[r²SCAN] orthorhombic LiLaSnP₂ in Pnma: theoretical density = 4.40 g/cm^3, E_coh per atom = 4.05 eV/atom
[a learned potential, on a structure that the potential relaxed and DFT didn't] rhombohedral Mg₂FeTcO₆ in R3: MLIP-relaxed volume (no DFT relaxation) = 10.31 Å3/atom, MLIP formation energy (MLIP-relaxed structure, no DFT relaxation) = -2.132 eV/atom, energy relative to competing phases from a machine-learning potential, on a geometry optimized with the potential but not with DFT = 75 meV per atom
[r²SCAN] tetragonal PdCuSn in P4/nmm: mean atomic volume = 16.7 Å3/atom
[r²SCAN+rVV10] tetragonal CaMgBeN₂ in P4/nmm: formation energy = -1.07 eV/atom
[r²SCAN+U] rhombohedral Fe-I boracite in R3c: net spin moment = 0.00 μB per atom
[HSE06] trigonal KGeIO₆ in P312: theoretical bandgap = 4.64 eV
[r²SCAN] SrOsSiO5 in C2/c: theoretical density = 6.45 g/cm^3, ΔE vs. competing phases = 46 meV per atom, E_coh per atom = 5.99 eV/atom
[r²SCAN+rVV10] TlAgCd2S4 in I-4: net spin moment = 0.00 μB per atom